{"formula": "wurtzite GaP", "sg": "P63mc, no. 186", "case": "neutral Ga vacancy (V_Ga), Ga-rich chemical potentials", "xc": "r2SCAN", "ΔEf [eV]": 4.7}
{"formula": "Tl3ErSe3", "sg": "R-3", "xc": "r2SCAN", "E_form [eV atom⁻¹]": -1.1}
{"formula": "Cu2HgIn2S5", "sg": "Cm, no. 8", "case": "Ge substitutional on Cu (Ge_Cu)", "xc": "the study of a defect (r2SCAN, against HSE06's band edges)", "defect formation energy at mid-gap under the most favorable growth conditions [eV]": 1.61}
{"formula": "orthorhombic BaTiO3", "xc": "HSE06", "calculated min. direct gap [eV]": 4.37, "bandgap calculated with spin–orbit coupling (SOC) [eV]": 3.88, "density ρ [g/cc]": 5.99, "energy relative to competing phases [meV atom⁻¹]": -28, "lab value": "BaTiO3 (phase not stated): band gap = 3.41 eV (polycrystal, thermal gap extrapolated to 0 K from high-temperature redox enthalpies, high-temperature equilibrium conductivity), density = 6.011 g/cm³ (annealed commercial powder, X-ray diffraction); BaTiO3 (tetragonal, P4mm): smallest direct gap = 3.13 eV (single crystal, 298 K, from k^2 extrapolation, optical absorption edge)"}
{"formula": "InAsTe3", "sg": "R3m, no. 160", "case": "(0001)-oriented surface", "xc": "r2SCAN+rVV10", "surface energy per unit area [J/m2]": 0.2}
{"formula": "ZnTi4N3", "sg": "P63/mmc, no. 194", "case": "He at an interstitial site (He_i)", "xc": "r2SCAN", "He binding energy (one added atom) [eV]": -1.44, "volume change on inserting one He atom [Å3]": 4.1, "M_tot(host cell + one He atom) − M_tot(host cell) [Bohr magnetons]": 0.00}
{"formula": "InSbSe", "sg": "Pm, no. 6", "case": "(010)-oriented surface", "xc": "r2SCAN", "remark": "perhaps lowered by a distortion", "surface energy per unit area [J/m2]": 0.6}
{"formula": "Zr4C3N", "sg": "R-3m, no. 166", "case": "Cu at an interstitial site (Cu_i)", "xc": "r2SCAN", "Cu binding energy (one added atom) [eV]": -5.14, "volume change on inserting one Cu atom [Å3]": 14.6, "M_tot(host cell + one Cu atom) − M_tot(host cell) [Bohr magnetons]": 0.00}